Formula, Space group, Theory, Bulk modulus [GPa]
InPtY2, P4/mmm, PET-OMat-S (machine-learned potential), 79
chalcopyrite ZnGeSb2, -, r2SCAN, 53
Sc2AlIn3N6, P31m, PBEsol, 149
Au6Cu3Ga2, P-1, MACE-MPA-0 (machine-learned potential), 113